Computed values

Calculations on Cu1 Ga1 Mg2 Se4 [I-42m, #121] with r²SCAN yield a lattice parameter a of 5.778 angstrom, a lattice constant c of 11.51 angstrom, a crystal density of 4.303 g/cm³ and an average nearest-neighbor distance of 2.465 angstrom.
With r²SCAN, we obtain for Cr1 Pt1 Rh2 [C2/m, #12] a lattice parameter a of 5.400 angstrom, a unit-cell edge length b of 5.401 angstrom, a lattice constant c of 3.815 angstrom, a crystal density of 13.52 g/cm³, an average nearest-neighbor distance of 2.699 angstrom and an average distance between Cr and its 12 nearest neighbours of 2.699 angstrom.
Calculations on Ge1 Ni2 Pd1 Pt1 Si1 [P4mm, #99] (-0.8% [110] uniaxial strain) with r²SCAN yield a lattice parameter a of 3.565 angstrom, a lattice constant c of 6.140 angstrom, a crystal density of 11.06 g/cm³, an average nearest-neighbor distance of 2.346 angstrom, a shortest bond length from Pt to its first coordination sphere of 2.468 angstrom and a maximum first-shell bond length around platinum of 3.040 angstrom.
With r²SCAN, we obtain for zirconium(IV) nitride [R-3m, #166] (+1.6% (0001) biaxial strain) a lattice parameter a of 3.490 angstrom, a lattice constant c of 24.99 angstrom, a crystal density of 6.233 g/cm³, an average nearest-neighbor distance of 2.173 angstrom, a shortest bond length from Zr to its first coordination sphere of 2.075 angstrom and a maximum first-shell bond length around zirconium of 2.305 angstrom. In the lab, unstrained Zr3N4 (cubic (c-Zr3N4), I-43d) shows a density of 7.15 g/cm³.
Calculations on Cl4 Cs1 K1 Pd1 [Pmmm, #47] (+1.5% (001) biaxial strain) with r²SCAN yield a lattice parameter a of 4.366 angstrom, a unit-cell edge length b of 7.148 angstrom, a lattice constant c of 7.654 angstrom, a crystal density of 2.921 g/cm³, an average nearest-neighbor distance of 2.637 angstrom and a shortest bond length from Pd to its first coordination sphere of 2.323 angstrom.
Calculations on B2 Cr1 V1 [Amm2, #38] (under 2.5 GPa) with r²SCAN yield a lattice parameter a of 2.918 angstrom, a unit-cell edge length b of 2.962 angstrom, a lattice constant c of 7.871 angstrom, a crystal density of 6.079 g/cm³, an average nearest-neighbor distance of 1.975 angstrom and a shortest bond length from V to its first coordination sphere of 2.183 angstrom.
Calculations on GaAlAsSb [Pmc21] (+0.5% biaxial strain in the (100) plane) with HSE06 yield a lattice parameter a of 4.167 angstrom, a unit-cell edge length b of 7.259 angstrom, a lattice constant c of 6.906 angstrom, a crystal density of 4.664 g/cm³, an average nearest-neighbor distance of 2.522 angstrom and a shortest bond length from Sb to its first coordination sphere of 2.638 angstrom.
Calculations on Ga2 Y1 Zn2 [I4/mmm, #139] (under 3 GPa) with r²SCAN yield a lattice parameter a of 4.045 angstrom, a lattice constant c of 10.61 angstrom, a crystal density of 6.871 g/cm³, an average nearest-neighbor distance of 2.556 angstrom, a shortest bond length from Ga to its first coordination sphere of 2.508 angstrom and a maximum first-shell bond length around gallium of 2.508 angstrom.